Al2Ga3InN6 (space group Pmm2) | r2SCAN | density 5.484 g/cm^3 | avg. NN distance r_NN 1.928 Å | cell parameter a 3.199 Å | b 9.679 Å | c-axis lattice parameter 4.519 Å | mean N-site bond distance (CN = 4) 1.967 Å